formula  case  functional  remark  stable charge with the Fermi level at the VBM of GaN [e]  stable charge with the Fermi level at the CBM of GaN [e]
Ga dangling bond (backed by three N) with Si in place of the Ga near the interface of SiO2 on GaN(1-100)  0.6 Å from interface 1 on the GaN side  HISS  one site in one model; shallow levels aren't counted  2  0.00